Formula, System, Functional, Remark, "log10 of the net turnover frequency in s⁻¹ at 150 °C, neglecting competing reactions", "log10 of the net turnover frequency in s⁻¹ at 250 °C, neglecting competing reactions", "log10 of the net turnover frequency in s⁻¹ at 350 °C, neglecting competing reactions"
amorphous HfO2 with 6.7×10¹⁴ OH/cm², "reaction Hf(NMe2)4 → HfC8H24N4(H)* (in which the surface's O-H bond parts, with what it took from the surface in brackets; Hf(NMe2)4 = tetrakis(dimethylamido)hafnium) at a full inhibitor layer of benzoic acid (bound by PhCOOH + OH* → C7H5O2* + H2O; 5.0 per nm²), at a gas pressure of 10 Pa, in a 1.19 nm² simulation cell", transition-state theory on HSE06-D3(BJ)//r2SCAN+rVV10, "not checked against measurements; a surface atom is drawn up, over an unknown barrier; from a constrained structure, not a true saddle; one patch of a glass that a learned potential made; the final products' energy is unknown; with estimated vibrations", -46.1, -38.3, -33.0